Calculations on Ce<sub>2</sub>S<sub>2</sub>Cl<sub>5</sub> (space group Cmmm) with SevenNet-0 (machine-learned potential) yield an energy of formation of -1.76 eV/atom. With PBEsol, we obtain for a freestanding sheet of Sb4SSeTe4 a hole mass (harmonic mean over directions) of 0.314 m_e. With LDA, we obtain for Ta<sub>2</sub>Co<sub>3</sub>NiSi<sub>4</sub> (space group P-4m2) (remark: doubtful) an energy of formation of -0.59 eV/atom. Calculations on Hf<sub>4</sub>Zr<sub>4</sub>Mo<sub>3</sub>WIr<sub>4</sub> (space group P-43m) (-1.5% biaxial strain in the (001) plane) with PBEsol yield a volume of 17.0 Å³/atom. With HSE06, we obtain for Ca<sub>5</sub>P<sub>8</sub> (space group C2/m) (+1% biaxial strain in the (001) plane) a volume of 22.8 Å³/atom. Calculations on Ag3SO4F (space group P-43m) with r2SCAN yield a volume of 13.8 Å³/atom. Calculations on CaSnCd<sub>2</sub>O<sub>4</sub> (space group Pm) with MACE-MPA-0+D3(BJ) (machine-learned potential) yield a volume of 16.8 Å³/atom. Calculations on Sr<sub>8</sub>RuRhO<sub>12</sub> (space group R-3) with MACE-MPA-0 (machine-learned potential) yield a lowest optical phonon at the zone centre (negative if imaginary) of 74.52 cm⁻¹.